At the HSE06 hybrid DFT level, TiTaV₂O₆ (#146) (remark: doubtful) shows a maximum site-projected spin moment of 2.530 Bohr magnetons.